Formula & System & Method & Remark & Fermi level, counted upwards from the conduction band minimum, at which the ion takes two electrons and parts into a neutral O vacancy and a distant ion (charge +1) [eV] \\
\hline
F occupying the oxygen site in a-InGaZnO4 & on the oxygen site formerly bound to gallium at 1.85 Å, zinc at 2.05 Å and indium at 2.16 and 2.55 Å & r2SCAN & a learned potential made the glass; not checked against measurements; one site in one model & 0.78 \\
F on O's site in amorphous In-Zn oxide (In:Zn = 5:1) & at an O site originally bonded to In at 2.08 Å, In at 2.13 Å, In at 2.17 Å, In at 2.27 Å & HSE06 (relaxed in HSE06) & a learned potential made the glass; not checked against measurements; one site in one model; includes a lasting rearrangement of the glass & 0.92 \\
fluorine substituting for oxygen in amorphous indium zinc oxide with In:Zn = 1:2 & at an O site originally bonded to Zn at 1.93 Å, Zn at 2.07 Å, Zn at 2.07 Å, Zn at 2.15 Å, Zn at 2.16 Å & HISS & a learned potential made the glass; not checked against measurements; one site in one model & 0.69 \\
F on O's site in amorphous In-Ga-Zn oxide (In:Ga:Zn = 1:3:6) & at an O site originally bonded to Ga at 1.83 Å, Zn at 1.94 Å, Zn at 1.94 Å, Zn at 2.40 Å & HSE06 (relaxed in HSE06) & a learned potential made the glass; not checked against measurements; one site in one model & 0.34 \\